Computed values

Within r2SCAN on r2SCAN+rVV10 geometries, a Ti atom (bonded to 4 Cl, and to Ge of the surface) of intact adsorbed TiCl4 on p(2×2) asymmetric-dimer reconstruction of clean Ge(100) (surface coverage 0.78 nm⁻²) is found to have a Bader charge of Ti (ground state) of 1.83 e. Within rev-vdW-DF2, (CH3)3CNH2 adsorbed on Ru(0001) precovered with 7.9 NH per nm² (1.02 nm² cell) (remark: this method missed its lab check on clean surfaces; the layer rearranges into a higher form than its reference, and a lower one may exist) is found to have an adsorption energy (negative if bound) of -0.78 eV and a change in adsorption energy from the clean surface (positive if weaker) of 0.66 eV. Within HSE06, a Li–O defect pair (Li_{Ga}–O_{N}) in wurtzite GaN (space group No. 186) (charge 0, spin 1/2, about Cs symmetry, nucleus: N with 4 Ga at 1.95 to 1.96 Å, 2.99 Å from the atom with the most spin, mean of 2 alike) is found to have a principal ¹⁴N hyperfine value (smallest in size) of 1.41 MHz, a principal ¹⁴N hyperfine value (middle in size) of 1.45 MHz, a principal ¹⁴N hyperfine value (largest in size) of 9.01 MHz and a core-polarization part of the isotropic ¹⁴N hyperfine coupling of -2.42 MHz. Within LAK on r2SCAN geometries, an O atom (bonded to 3 In; 2.57 Å from the defect) at interstitial H (charge -1; as a hydroxyl; nearest metals In at 2.6 Å, In at 2.7 Å, In at 3.2 Å, In at 3.2 Å and In at 3.4 Å) in amorphous In-Zn-O with In:Zn = 1:1 (remark: such values missed their lab check; a learned potential made the glass; it may ionize in a larger cell; metals trap two of the electrons, and in HSE06 such forms are almost never as stable as charge +1) is found to have a quadrupole coupling C_Q of ¹⁷O of 4.48 MHz. Within GGA-PBEsol, substitutional W on the Ni site of the Σ9(221)[1-10] symmetric tilt grain boundary in CsCl-type NiAl (segregant areal density 1.35 nm^-2) (remark: not checked against measurements; a lower structure may exist) is found to have a segregation energy from the same sort of site in bulk NiAl (negative if bound) (most stable site) of -0.72 eV. A self-supporting film (orientation (111), thickness 1.13 nm) of Pt (space group No. 225) (5 atomic layers thick, top surface covered by an ordered nitrogen overlayer at 7.5 atoms nm⁻², T = 300 K, current ∥ [10-1]) was studied in RPBE on rescaled PBEsol geometries (remark: not checked against measurements), where its ballistic conductance per width equals 17.8 G₀/nm, its ballistic conductance per cross-sectional area equals 1.20 ×10¹⁵ S/m², its ratio to the bulk's ballistic conductance per area equals 0.595, its ratio to the bulk's conductivity (at the same constant relaxation time) equals 0.384 and its ratio to the clean film's ballistic conductance (along the same crystal direction) equals 0.653. An O atom (bonded to 1 Ga and 3 Zn; to 3 Zn without the defect; 2.57 Å from the defect) at an O vacancy with one H 2.8 Å away (charge -1; as H on metal; the missing O was bonded to 1 Ga and 2 Zn; the metals nearest to the vacant site are Zn at 1.5 Å, Ga at 1.6 Å, Zn at 1.9 Å, Zn at 3.2 Å and Zn at 3.5 Å) in amorphous Ga-Zn-O with Ga:Zn = 1:5 was studied in r²SCAN (remark: not checked against measurements; a learned potential made the glass; metals trap two of the electrons, and in HSE06 such forms are almost never as stable as charge +1; without the cell's charged background, about 0.2 eV higher per unit of positive charge; with the core hole its sign may differ), where its initial-state O 1s binding-energy shift (relative to its element's mean in the defect-free film) equals 0.06 eV and its initial-state O 1s binding-energy shift (relative to the same atom without the defect) equals 0.25 eV. hydroxylated monoclinic ZrO2(001), with 7.5 bridging OH per nm², after replacing 7.5 OH per nm² by Br (cell area 1.07 nm²) was studied in r2SCAN+rVV10 (remark: from a provisional projection), where its mean Br-Zr ICOHP (added Br bonded to 2 Zr) equals -2.71 eV and its mean Br-Zr bond order ICOBI (added Br bonded to 2 Zr) equals 0.49.